crystal & symmetry & case & method & result \\
\hline
Ni₄Ag & R-3m, rhombohedral & lattice parameters set to Pd₄Ag values & r²SCAN & density of states within about 0.2 eV of the Fermi level 0.783 states/eV per atom; spin polarisation near the Fermi level -60.87 %; largest spin moment on one atom 0.973 μB \\
HfPtZn2 & Fm-3m & - & LAK & density of states within about 0.2 eV of the Fermi level 0.329 states/eV per atom; mean Fermi velocity 4.381 10⁵ m/s \\